[DFT (r2SCAN)] amorphous InGaZnO4 (cooled at 270 K/ps), O atom (bonded to 1 In, 2 Ga and 1 Zn; to 1 In, 1 Ga and 1 Zn without the defect; 2.94 Å from the defect) at interstitial H (charge -1; as a hydroxyl; nearest metals Zn at 2.6 Å, In at 2.7 Å, In at 2.7 Å, In at 2.7 Å and In at 2.9 Å) (remark: not checked against measurements; a learned potential made the glass; it may ionize in a larger cell; metals trap two of the electrons, and in HSE06 such forms are almost never as stable as charge +1; without the cell's charged background, about 0.2 eV higher per unit of positive charge; with the core hole its sign may differ): initial-state O 1s binding-energy shift (relative to its element's mean in the defect-free film) = -0.28 eV, initial-state O 1s binding-energy shift (relative to the same atom without the defect) = -0.33 eV